When a (100)-oriented slab of Al₃MoTi₂ (thickness ≈ 8 Å, indices referred to the ordered cell, Ge substituted for the outermost Al) is calculated with hybrid DFT (HSE06), the average DOS within approximately ±0.2 eV of the Fermi level is 0.402 states/eV per atom.
We ran DFT (PBEsol) on MoGe₂O₆(001) surface (C2/c) (slab thickness = 7.9 Å) and found that its work function φ is 5.3 eV.
When GaPt₂CaSi(100) surface (P4/nmm) (slab thickness = 8.3 Å) is calculated with DFT (r2SCAN), the E_surf is 1.1 J/m2.
When SnPb₂S₂Se(11-20) surface (P-3m1) (slab thickness = 8.4 Å) is calculated with r2SCAN+rVV10, the E_vac − E_VBM is 4.6 eV.
When Al₂AuPtCa (Fmm2) is calculated with r2SCAN-L, the V/N is 20 A^3/atom.
When SnGeSSe₃ (P2₁/m) is calculated with HSE06+D3, the calculated band-gap energy is 0.9 eV.
We ran DFT (r2SCAN) on a substitutional lead impurity at the silver site (Pb_Ag) (site 2 of 4) in AlAg (Fmm2) (1/12 substitution) and found that its substitution energy E_sub is 1.3 eV.
We ran HISS on a two-dimensional structure of copper aluminum telluride (CuAlTe₂) (Pm) (2-layer slab) and found that its E_vac − E_VBM is 5.2 eV.
We ran hybrid DFT (HSE06) on a substitutional calcium impurity at the barium site (Ca_Ba) (12-fold site) in Hf₂BaO₅ (C2/m) (1/6 substitution) and found that its substitution energy E_sub is 0.5 eV.
When the (110) surface of CoPd4Al5 (P4/mmm) (8.5 Å film) is calculated with hybrid DFT (HSE06), the magnetization M is 0.1 Bohr magnetons per atom.
We ran DFT-LDA on Pb substituting for Na in Rb2Na2ThO4 (C2/m) (1 in 6) (remark: doubtful: the run may have ended in a false, metastable or unconverged electronic or spin state) and found that its calculated widest DOS gap near the Fermi level EF is 1.893 eV and its calculated occupied-unoccupied gap is 0.000 eV.
When alpha-FeMoO4 (C2/m) is calculated with DFT (PBEsol), the average DOS within approximately ±0.4 eV of the Fermi level is 0.366 states/eV per atom, the spin polarization ratio near the Fermi energy is -99.36 % and the largest local magnetic moment (spin contribution) is 3.411 Bohr magnetons.
When a substitutional arsenic impurity at the sulfur site (As_S) (next to 3 Cd and 1 Zn) in ZnCd₇S₂Se₆ (Pm) (1/4 substitution) is calculated with DFT (r2SCAN) (remark: doubtful), the net μ_spin per cell is 0.337 Bohr magnetons and the largest local magnetic moment (spin contribution) is 0.108 Bohr magnetons.
We ran DFT (r2SCAN) on a neutral Sb-on-In antisite (4-fold site) in AgIn4SbSe8 (R3m) (28-atom cell) and found that its average outward displacement of the defect's nearest neighbors is 0.112 angstrom and its largest displacement magnitude among host-lattice atoms is 0.302 angstrom.
We ran DFT (PBEsol) on Ga substituting for Zn in Pd2AgZn (P4/mmm) (12.5% Ga) and found that its average DOS within approximately ±0.4 eV of the Fermi level is 0.255 states/eV per atom.
We ran MS-PBEl on Cu₂SiSSe₂(100) surface (Cmc2₁) (slab thickness = 5.7 Å) and found that its E_vac − E_VBM is 5.0 eV.
When CaCsSbBr₆(11-20) surface (P312) (slab thickness = 7.3 Å) is calculated with HISS, the EA is 3.6 eV.
We ran SevenNet-0 (machine-learned potential) on ZrTiFe4Zn40 (F-43m) and found that its arithmetic mean of the Voigt and Reuss shear moduli is 24.66 GPa, its Hill Young's modulus EH is 68.18 GPa, its highest Γ-point phonon frequency of the simulation cell is 280.8 cm-1, its mixing energy relative to ZrFe₂Zn₂₀ and TiFe₂Zn₂₀ in the Fd-3m structure is -0.868 meV/atom, its Poisson's ratio from the Hill-averaged bulk and shear moduli is 0.383 and its longitudinal sound velocity vl (polycrystalline) is 4.197 km s⁻¹.
We ran DFT (r2SCAN) on a substitutional tungsten impurity at the silicon site (W_Si) in tantalum disilicide (TaSi₂) (P3₁12) (1/18 substitution) and found that its average DOS within approximately ±0.4 eV of the Fermi level is 0.317 states/eV per atom.
We ran r2SCAN+rVV10 on PbCdS₂ (C2/m) and found that its V/N is 23 A^3/atom.
When a sheet of Hf2ZrTi2S10 (C2/m) (1 layer) is calculated with SOGGA, the E_vac − E_VBM is 6.1 eV.
We ran DFT (PBEsol) on a neutral hydrogen interstitial defect (Hᵢ) in Ga₂Rh₂Ge (P-3m1) (30-site supercell) and found that its average DOS within approximately ±0.4 eV of the Fermi level is 0.460 states/eV per atom.
We ran rev-vdW-DF2 on a neutral vacant tungsten site (Vac_W) (site 2 of 3) in MoW₅Ta₂ (Pbam) (relative to the pure elements, supercell of 32 atoms) (remark: doubtful: it includes the strain energy of another functional's geometry) and found that its formation enthalpy is 4.8 eV.
We ran DFT (r2SCAN) on Ga₅Mg₂ (I4/mmm) and found that its average DOS within approximately ±0.4 eV of the Fermi level is 0.230 states/eV per atom.